Calculated properties

r²SCAN predicts that P diffusion in the Σ9 symmetric tilt grain boundary of fcc Cu with (221) boundary plane and [11̄0] tilt axis (remark: this method missed its lab check) has a migration barrier of the pair of substitutional P and a vacancy on Cu sites (along [1-10]) of 0.45 eV, a migration barrier of the pair of substitutional P and a vacancy on Cu sites (along [11-4]) of 1.00 eV, a migration barrier of the P interstitial or interstitialcy (along [1-10]) of 0.57 eV and a migration barrier of the P interstitial or interstitialcy (along [11-4]) of 1.00 eV.